DFT results

Calculations on a W-on-Ga substitution in zinc-blende GaAs (charge 0, spin 1/2, about D2d symmetry, nucleus: W with 4 As at 2.45 Å, part of the defect and with the most spin) with DD-PBE0 on HSE06 geometries (remark: transition-metal guests' couplings missed their lab check; the ground state is unsure; the orbital term is left out, and may be large; the isotropic part lacks core polarization) yield an axial hyperfine parameter b for ¹⁸³W (with A∥ = a + 2b) of 20.5 MHz.
With DD-PBE0 on HSE06 geometries, we obtain for W on Hf's site in HfO2 (space group Pca21) (charge 0, spin 1, about C1 symmetry, nucleus: W with 7 O at 2.04 to 2.25 Å, part of the defect and with the most spin) (remark: transition-metal guests' couplings missed their lab check; the electron may be partly the host's own; the orbital term is left out, and may be large; the isotropic part lacks core polarization) an axial hyperfine parameter b for ¹⁸³W (with A∥ = a + 2b) of 9.01 MHz.